Simulation summary

Formula, Symmetry, Case, Functional, net spin magnetic moment per cell [Bohr magnetons], Largest atomic spin magnetic moment [Bohr magnetons]
RbCaCl3, R3c, "neutral Rb vacancy, 30-atom cell", r2SCAN meta-GGA, 1, 0.142
ilmenite CdSnO3, R-3, "V substituting for Sn, 1 in 8", r²SCAN+D3(BJ), 0.984, 0.837
M'-TaYO4, -, "Na dopant on a Ta site (NaTa), 12.5% Na", BLYP, 4, 0.642